First-principles data

HSE run on scandium zirconium nitride (Sc2ZrN3), (001)-oriented film, about 10 Å thick ({110} on the underlying cubic axes), with Al for the outermost Sc finished: D(E) averaged from about 0.2 eV below to about 0.2 eV above EF = 0.272 states/eV per atom
LDA run on scandium hafnium silicide (ScHf2Si2) (P4/mbm, No. 127), (100) face, 14.0 Å film finished: D(E) averaged from about 0.2 eV below to about 0.2 eV above EF = 1.123 states/eV per atom